Calculated properties

HfZr5Ti2 [Immm]; r2SCAN; nearest-neighbour Zr–Ti distance: 2.84 angstrom; first-neighbor distance r(Hf–Hf): 3.11 angstrom
BaAgCu<sub>2</sub>Cl<sub>6</sub> [P-1]; r2SCAN+rVV10; nearest-neighbour Cu–Cl distance: 2.29 angstrom; nearest-neighbour Ag–Cl distance: 2.64 angstrom; nearest-neighbour Ba–Cl distance: 3.09 angstrom
La<sub>5</sub>As<sub>4</sub>Se [I4/mmm]; r2SCAN+rVV10; nearest-neighbour La–As distance: 3.01 angstrom; nearest-neighbour La–Se distance: 3.08 angstrom
Li3CoO3 [P-1]; r2SCAN+U; nearest-neighbour Co–O distance: 1.80 angstrom; nearest-neighbour Li–O distance: 1.90 angstrom
Cd3AsCl3 [Pnma]; r2SCAN+rVV10; nearest-neighbour Cd–As distance: 2.52 angstrom; nearest-neighbour Cd–Cl distance: 2.52 angstrom
FeRh<sub>2</sub>Se<sub>4</sub> [C2/m]; r2SCAN; nearest-neighbour Rh–Se distance: 2.47 angstrom; nearest-neighbour Fe–Se distance: 2.56 angstrom
Sr2Pt4InBi3 [P-4m2]; r2SCAN+rVV10; nearest-neighbour Pt–Bi distance: 2.70 angstrom; nearest-neighbour Pt–In distance: 2.74 angstrom; nearest-neighbour Sr–Pt distance: 3.52 angstrom
orthorhombic ErNi₅Si₃ [Pnma]; r2SCAN; nearest-neighbour Ni–Si distance: 2.23 angstrom; nearest-neighbour Er–Si distance: 2.88 angstrom